When the band of the skeletal bend at N bonded to two C and Hf (mixed with the torsion of CH3 bonded to N; Hf-N stretch of N bonded to two C and Hf; one mode per cell) at the reacting site after the step O-Hf(C5H5)(NMe2)2* → O-HfH(C5H5)(NMe2)* + MeN=CH2 (earlier: HfCp(NMe2)3 binds at O-H and loses NMe2 as HNMe2) on low-cristobalite SiO2(101) (single-silanol coverage: 4.9 nm⁻²) (1.6 nm² cell) is calculated with r2SCAN+rVV10 (remark: not checked against measurements; the product may have lower forms), the IR intensity per cell with the field normal to the surface is 1.2 km/mol. When a defect pair of a lattice vacancy and the H interstitial in Ge (at the measured lattice, charge -3, atom: Ge with 4 Ge at 2.49 to 3.18 Å, 2.0 Å from the defect) is calculated with PBEsol ΔSCF on r2SCAN geometries (remark: such values missed their lab check; one k-point can split like atoms by about 0.3 eV), the binding-energy shift of the Ge 2p photoemission peak from its position in the defect-free material is -1.12 eV. We ran transition-state theory on r2SCAN+rVV10 on the reaction RuCp2 → C10H9Ru* + H* (by C-H scission; RuCp2 = bis(cyclopentadienyl)ruthenium) at a full inhibitor layer of acetic acid (bound by AcOH → C2H3O2* + ½ H2; 6.7 per nm²), less one molecule per cell, on clean Cu(111) surface (1.48 nm² cell, gas at 10 Pa) (remark: not checked against measurements; an unconfirmed saddle; assumes that the H is carried off; the inhibitors move aside, over an unknown barrier; with estimated vibrations) and found that its log10 of the net rate per site in s⁻¹ at 150 °C, ignoring competing reactions is -19.5, its log10 of the net rate per site in s⁻¹ at 250 °C, ignoring competing reactions is -15.7 and its log10 of the net rate per site in s⁻¹ at 350 °C, ignoring competing reactions is -13.1. We ran rev-vdW-DF2//r2SCAN+rVV10 on the reaction [CHO2]* + HfCl4 → Cl* + [CHO2]HfCl3* at a full inhibitor layer of HCOOH (bound by HCOOH → CHO2* + ½ H2; 7.6 per nm²), less one molecule per cell, on clean Ru(0001) surface (1.57 nm² cell) (remark: not checked against measurements) and found that its TS energy relative to separated reactants is -1.32 eV, its activation barrier relative to the adsorbed state is 0.30 eV and its reaction energy from the separated reactants to the adsorbed products is -1.33 eV. We ran LAK on r2SCAN geometries on an O atom (bonded to 1 In, 1 Ga and 1 Zn; 3.53 Å from the defect) at an O vacancy holding two H (charge +2; as one H on metal and a hydroxyl; the missing O was bonded to 3 Zn; nearest metals Zn at 1.8 Å, Zn at 2.2 Å, Zn at 2.5 Å, Zn at 3.2 Å and In at 3.7 Å) in amorphous InGaZnO4 quenched at 270 K/ps (remark: such values missed their lab check; a learned potential made the glass) and found that its oxygen-17 quadrupolar coupling C_Q is 3.76 MHz. When the reaction Al(iPr-amd)(C2H5)* → Al(iPr-amd)* + C2H5* on Al-terminated θ-CuAl2(001) (iPr-amd: N,N'-diisopropylacetamidinate) is calculated with rev-vdW-DF2 (remark: this method missed its lab check; the saddle has no imaginary mode on a rigid slab), the reaction barrier measured from the adsorbed reactant is 0.79 eV. We ran PBE0-D3(BJ) on gaseous TiHF3 and found that its interatomic distance between the central titanium atom and the hydrogen atom of the ligand is 1.673 angstrom, its interatomic distance between the central titanium atom and the fluorine atom of the ligand is 1.740 angstrom, its IAO atomic charge at the Ti center is 1.61 e and its q(Ti) of the central atom from Bader analysis is 2.30 e. We ran r2SCAN-D4//ωB97X-D3(BJ) on the gas-phase dissociation ZrCp(NMe2) → ZrCp + NMe2 (remark: not checked against measurements; a ground state's spin is unsure) and found that its BDE at 0 K is 3.60 eV.